| Crystal | Space group | System | Method | Remark | Result |
|---|---|---|---|---|---|
| Ga2Co5Sm2(0001) surface | R-3m, #166 | terminated by half a plane of Co, with Sm beneath | r2SCAN | - | displacement of surface cobalt atoms away from the middle of the slab -0.39 Å |
| Ni3Pt | I4/mmm | (001) surface, ending in 2 Ni over NiPt | r2SCAN | - | work function 4.89 eV |
| Y2Si2O7 | P21/m | - | r2SCAN | - | ΔH_f -3.47 eV per atom |
| HfTeS4 | P2/m, #10 | - | HSE06 | - | theoretical energy band gap of an isolated layer 1.78 eV |
| Y3Al5O12 | Ia-3d | Zr migration by the interstitial mechanism, garnet, charge +4 | HSE06 | In r2SCAN a form with the displaced host atom further from the guest, or the host further rearranged, lies up to 0.2 eV below the lowest compact form | 3D migration barrier 2.02 eV |
| ordered Hf0.5Zr0.5O2 | Pc, #7 | complex formed by a substitutional magnesium impurity at the hafnium site and a substitutional scandium impurity at the hafnium site (Mg_{Hf}–Sc_{Hf}), ordered alloy | PBE0 | the host may rearrange around Mg_Hf–Sc_Hf(+1); the host may rearrange around Mg_Hf–Sc_Hf(0) | donor level (1+/0) above E_v 1.14 eV |
| Co2GaGe2 | P-3m1 | (10-10) surface, ending in half a plane of Ga over CoGe | r2SCAN | - | work function 4.57 eV |
| Heusler Pd2ZrAl | Fm-3m | neutral Pd vacancy, Pd-rich | r2SCAN | - | formation energy before relaxation 1.84 eV; ΔM_net 0.0 μ_B |
| TiBa2S4 | Pnma, #62 | hydrogen in an interstitial position (H_{i}), growth conditions most conducive to defect formation | r2SCAN+rVV10 with HSE06 band edges | - | formation energy (E_F = E_g/2) 1.24 eV |
| GaScMgO4 | Imma, #74 | hydrogen in an interstitial position (H_{i}), growth conditions most conducive to defect formation | r2SCAN with HSE06 band edges | - | E_f(q = +1, E_F = E_VBM) -1.80 eV; E_f(q = -1, E_F = E_VBM) 6.54 eV |
| BiGaIr₂S₆ | No. 11 | antisite iridium on the bismuth sublattice, at the chemical potential limit most favorable to the defect | r2SCAN with HSE06 band edges | further charges may be stable | E_f(q = 0, E_F = E_VBM) 1.61 eV; E_f(q = -2, E_F = E_VBM) 4.12 eV |
| TaScO4 | Pnc2, #30 | substitutional fluorine impurity at the oxygen site (F_{O}), multiplicity 4, Wyckoff letter c, fractional position 0.19, 0.21, 0.29 | r2SCAN with HSE06 band edges | further charges may be stable | unpaired electron count at charge +1 0.00; unpaired electron count at charge 0 1 |
| anatase TiO2 | I4_1/amd, #141 | complex formed by a substitutional nitrogen impurity at the oxygen site and hydrogen in an interstitial position (N_{O}–H_{i}) | r2SCAN | N_O–H_i(+6) may not be converged | metastable transition level (7+/6+) above E_v 0.14 eV; metastable transition level (6+/5+) above E_v 1.34 eV |
| ZrRuRhAl | F-43m | (100) surface, ending in half a plane of RuRh over ZrAl | r2SCAN | - | displacement of surface rhodium atoms away from the middle of the slab -0.29 Å; displacement of surface ruthenium atoms away from the middle of the slab -0.29 Å |
| Mg5Rb2As4 | Cmcm, #63 | substitutional scandium impurity at the magnesium site (Sc_{Mg}), frac. coords [0, 0.36, 0.61], Wyckoff symbol 8f | r2SCAN+rVV10 with HSE06 band edges | further charges may be stable | donor level (1+/0) above E_v 1.73 eV; donor level (1+/0) below E_c 0.38 eV |
| beta-Ga2O3 | - | complex formed by a substitutional lithium impurity at the gallium site and a substitutional lithium impurity at the gallium site (Li_{Ga}–Li_{Ga}) | PBE0 | - | pair binding energy for Li_{Ga}^0 + Li_{Ga}^0 ⇌ (Li_{Ga}–Li_{Ga})^0 (energy released on pairing) 1.98 eV; pair binding energy for Li_{Ga}^1- + Li_{Ga}^0 ⇌ (Li_{Ga}–Li_{Ga})^1- (energy released on pairing) 1.25 eV; pair binding energy for Li_{Ga}^2- + Li_{Ga}^1- ⇌ (Li_{Ga}–Li_{Ga})^3- (energy released on pairing) -0.13 eV |